Q: What does PBEsol ΔSCF on r²SCAN+rVV10 geometries give for a Ti atom (bonded to 4 F, and to Ru of the surface) of intact adsorbed TiF4 on clean RuAl(110) (coverage = 1.00/nm2) (remark: not checked against measurements; less sure for a transition metal in a compound)?
A: The core-level Ti 2p3/2 binding-energy shift (relative to Ti bonded to 4 F in gaseous TiF4, after adding the adsorbate-free surface's work function) is -6.64 eV.

Q: What does PBEsol ΔSCF on r²SCAN+rVV10 geometries give for a surface Ti atom (bonded to 6 O; 1.5 Å below the adsorbate-free surface's top heavy atom) beside the adsorbed product of the step O-H* + MoO2Cl2 → O-MoO2Cl* + HCl on hydroxylated anatase TiO2(001), with 4.7 terminal OH per nm² (coverage 0.78 per nm²) (remark: its lab check passed, but had no case like this; the real surface's full reconstruction is left out; the product may have lower forms; less sure for a transition metal in a compound)?
A: The core-level Ti 2p3/2 binding-energy shift (relative to the substrate's own line) is -0.05 eV.

Q: What does PBEsol ΔSCF on r²SCAN+rVV10 geometries give for a surface Ti atom (bonded to 5 N, and to O of the adsorbate; 0.1 Å below the adsorbate-free surface's top heavy atom) beside intact adsorbed SiMe3(OMe) on bare TiN(100) (coverage 0.86 per nm²) (remark: its lab check passed, but had no case like this)?
A: The core-level Ti 2p3/2 binding-energy shift (relative to the substrate's own line) is 0.16 eV.

Q: What does r²SCAN ΔSCF on r²SCAN+rVV10 geometries give for a surface Ti atom (bonded to 8 Si, and to C of the adsorbate; 0.1 Å above the adsorbate-free surface's top heavy atom) beside intact adsorbed MgCp2 on clean C54 TiSi<sub>2</sub>(001) surface (coverage = 0.64/nm2) (remark: its lab check passed, but had no case like this; the thin slab distorts; the surface is metastable, as it has a lower form; partly dissociated, with a bond stretched by over 18%)?
A: The core-level Ti 2p3/2 binding-energy shift (relative to the substrate's own line) is 0.73 eV, the initial-state part of the Ti 2p3/2 shift (relative to the substrate's own line) is 1.07 eV and the final-state (screening) part of the Ti 2p3/2 shift (relative to the substrate's own line) is -0.34 eV.